DFT results

formula; symmetry; functional; formation enthalpy [eV atom⁻¹]
Au4Ga3Bi3; P3m1; PET-OMAD-S (machine-learned potential); -0.10
BaCo₂Ga₂; I4/mmm; DFT (PBEsol); -0.16